Simulation summary

We ran r2SCAN+rVV10 on the (010) face of Pd₂NiTe₂ (Ibam, no. 72) (16.9 Å thin film) and found that its density of states N(E) averaged over approximately EF ± 0.2 eV is 0.532 states/eV per atom.